Calculated properties

orthorhombic SiV (Cmmm)
functional: PET-OMat-S (machine-learned potential)
E_f: -0.31 eV/atom

rhombohedral thallium bismuth telluride (R-3m)
functional: SevenNet-0 (machine-learned potential)
E_f: -0.34 eV/atom

monoclinic NiSSeZn (Cm)
functional: DFT-PBE
E_f: -0.39 eV/atom

orthorhombic Co2Fe3Pd (Cmmm)
functional: DFT-PBE
E_f: 0.02 eV/atom

tetragonal Al4GaP5 (I-4)
functional: PET-OMAD-S+D3(BJ) (machine-learned potential)
E_f: -0.48 eV/atom

monoclinic Ge2HfTi (P21/m)
functional: PBE+SOC
remark: doubtful: it includes the strain energy of another functional's geometry
E_f: -0.59 eV/atom

monoclinic Cu2GaInO4 (P2/m)
functional: DFT-PBEsol
E_f: -1.27 eV/atom

cubic CuLi3 (Pm-3m)
functional: SevenNet-0 (machine-learned potential)
E_f: 0.02 eV/atom